Simulation summary

| Crystal | Space group | Functional | Result |
|---|---|---|---|
| BiInF6 | Pmc21 | hybrid DFT (HSE06) | calculated direct band gap 4.81 eV; calculated SOC-corrected band gap 4.59 eV |
| Fe2Y4O9 | P21/c, No. 14 | r2SCANh | calculated direct band gap 3.59 eV; calculated SOC-corrected band gap 3.53 eV; D_calc 4.83 g cm⁻³; energy above the lowest-energy combination of other phases 48 meV per atom |
| GeTe3O8 | Ia-3, No. 206 | hybrid DFT (HSE06) | calculated direct band gap 4.75 eV; D_calc 5.87 g cm⁻³; energy above the lowest-energy combination of other phases 44 meV per atom |
| CuVO4 | C2/c | r2SCAN+U | calculated direct band gap 0.73 eV |